Calculations on a neutral Ag-on-Ba antisite (Ag$_{\mathrm{Ba}}$) in triclinic Ba$_{2}$NaAgCu$_{2}$O$_{4}$ (P$\bar{1}$) (30 atoms per supercell) with r2SCAN yield a total spin moment m$_{s}$ of the cell of 0.998 μB and a largest local spin magnetic moment μ$_{spin}$ of 0.183 μB.

Calculations on a neutral La monovacancy (V$_{\mathrm{La}}$) in rhombohedral LaYAl$_{2}$O$_{6}$ (R32) (40 atoms per supercell) with LDA (remark: doubtful: the moment doesn't fit the electron count, so bands are partly filled on this k-mesh) yield a total spin moment m$_{s}$ of the cell of 2.789 μB and a largest local spin magnetic moment μ$_{spin}$ of 0.242 μB.

Calculations on an In-on-Ge substitution (In$_{\mathrm{Ge}}$) in monoclinic MgGeO$_{3}$ (magnesium metagermanate) (C2/m) (25% In substitution) with PBEsol yield a total spin moment m$_{s}$ of the cell of 1 μB and a largest local spin magnetic moment μ$_{spin}$ of 0.339 μB.

With PBE+D3, we obtain for neutral F at an interstitial site (F$_{\mathrm{i}}$) in monoclinic ordered Ge$_{0.25}$Si$_{0.75}$O$_{2}$ (C2) (24 atoms per supercell) a total spin moment m$_{s}$ of the cell of 1 μB and a largest local spin magnetic moment μ$_{spin}$ of 0.628 μB.

Calculations on neutral F at an interstitial site (F$_{\mathrm{i}}$) in ilmenite-type zinc metagermanate (40 atoms per supercell) with PBEsol yield a total spin moment m$_{s}$ of the cell of 1 μB and a largest local spin magnetic moment μ$_{spin}$ of 0.242 μB.

Calculations on a vanadium-on-W substitution (site 1 of 3) in tetragonal ordered W$_{0.75}$Mo$_{0.25}$O$_{3}$ (P4) (1 of 6 replaced) with LDA (remark: doubtful: the moment doesn't fit the electron count, so bands are partly filled on this k-mesh) yield a total spin moment m$_{s}$ of the cell of 0.564 μB and a largest local spin magnetic moment μ$_{spin}$ of 0.075 μB.

Calculations on Cd substituting for Ag in AgNO2 (Imm2) (1 in 8) with rev-vdW-DF2 (remark: doubtful) yield a total spin moment m$_{s}$ of the cell of 0.421 μB and a largest local spin magnetic moment μ$_{spin}$ of 0.046 μB.

With PBE+D3(BJ), we obtain for Br substituting for S (site 1 of 3) in WMoS3Te (P-6m2) (1 in 18) (remark: doubtful) a total spin moment m$_{s}$ of the cell of 0.006 μB and a largest local spin magnetic moment μ$_{spin}$ of 0.001 μB.